Simulation summary

| Compound | Symmetry | System | Theory | Remark | Energy measured from that of the P-3m1 ordering with an unlike-pair fraction of 25% [meV/atom] |
|---|---|---|---|---|---|
| Ag2RbTe2Tl | Pmma | P2/m order with 50% unlike pairs | HSE06 | doubtful: a label or description may not fit the structure that was computed | 9.377 |
| CaO2Sr | P-3m1 | P-3m1 order with 38% unlike pairs | rigid-ion Morse (force field) | - | 0.061 |